Simulation summary

[ωB97M-V/C-PCM//B3LYP-D4] oxidation of a model Si(100) site by H2SO5 in water (Si-Si bond of Si(OH)2-Si, edge of a Si10 cage with H caps), 3 extra explicit H2O, preassociated etchant at 1 mol/L, multistep oxidation (remark: this method missed its lab check; the change with temperature is unreliable): log10 of the Eyring rate constant per bond (s⁻¹) at 80 °C and 1 M preassociated etchant = -1.7, log10 of the Eyring rate constant per bond (s⁻¹) at 130 °C and 1 M preassociated etchant = -1.3
[r²SCAN-D4/SMD//B3LYP-D4] aqueous cleavage of the Si-N bond of the silicon-rich nitride cluster model Si(SiH3)2(NH2)-NHSiH3 by HF, 1 M etchant, 3 more waters treated explicitly, associative channel (remark: this method missed its lab check; the change with temperature is unreliable; probably overstates the barrier, as another protonated group would leave first; a lower path may exist; ωB97M-V's Si-N barriers are far below those from measured etch rates): log10 of the per-bond transition state theory rate in s⁻¹ at 80 °C in 1 M etchant = 3.7